Simulation summary

Al4Ga3CuCa2 [No. 115], neutral Ga_Al (site 1 of 3), 30-atom cell, μi = μi(pure element) by DFT-r2SCAN -> defect formation energy 0.0 eV
Zn9Cu2Ca [No. 191], neutral Cu_i, 36-atom cell, μi = μi(pure element) by DFT-r2SCAN -> defect formation energy 0.5 eV
Ni3Co2Fe3Mn2 [No. 6], neutral v_Mn (next to 2 Co, 1 Fe, 3 Mn and 6 Ni), 30-atom cell, μi = μi(pure element) by DFT-PBEsol (remark: doubtful) -> defect formation energy 1.8 eV
ZrNbCGe [P-3m1], neutral Ge-on-Nb antisite, 32-atom cell, from the pure elements by DFT-r2SCAN -> defect formation energy 4.7 eV
Sc5SbBi4 [Immm], neutral Bi vacancy (site 2 of 2), 30-atom cell, from the pure elements by DFT-PBEsol -> defect formation energy 2.8 eV
Au2PdLa3Mg3 [No. 157], neutral v_Au, 54-atom cell, μi = μi(pure element) by rSCAN (remark: doubtful: it includes the strain energy of another functional's geometry) -> defect formation energy 2.3 eV
Ba2GeNAs [No. 11], neutral v_Ba (3-fold site), 40-atom cell, μi = μi(pure element) by rev-vdW-DF2 -> defect formation energy 3.8 eV
AlBa2SiP [No. 2], neutral P_Al, 30-atom cell, μi = μi(pure element) by GAM (remark: doubtful: it includes the strain energy of another functional's geometry) -> defect formation energy -1.0 eV
Ge5Si4C [No. 8], neutral Si_i, 30-atom cell, μi = μi(pure element) by PET-OMAD-S (machine-learned potential) -> defect formation energy -1.1 eV
Sc8C5 [No. 12], neutral v_C (site 1 of 3), Sc-rich case, periodic cell with 26 atoms by DFT-PBEsol -> defect formation energy -0.6 eV
CoNi7 [P-6m2], neutral Ni vacancy (site 2 of 3), 24-atom cell, Ni-rich by AM05 (remark: doubtful: it includes the strain energy of another functional's geometry) -> defect formation energy 2.2 eV
SnRh2Ti [No. 139], neutral Sn_Ti, 32-atom cell, μi = μi(pure element) by DFT-r2SCAN -> defect formation energy 2.5 eV
TaC [No. 194], neutral O_i, Ta-rich case, periodic cell with 36 atoms by DFT-r2SCAN -> defect formation energy 0.0 eV
Al3As2Sb [No. 6], neutral v_As (site 4 of 4), 48-atom cell, μi = μi(pure element) by MS-PBEl (remark: doubtful: it includes the strain energy of another functional's geometry) -> defect formation energy 4.1 eV
ZrCu6Ga6 [C2/m], neutral Cu vacancy (site 1 of 2), 26-atom cell, from the pure elements by BEEF-vdW (remark: doubtful: it includes the strain energy of another functional's geometry) -> defect formation energy 0.4 eV
PbIn2F4, neutral v_Pb in a sheet, 28-atom cell, μi = μi(pure element) by DFT-r2SCAN -> defect formation energy 3.1 eV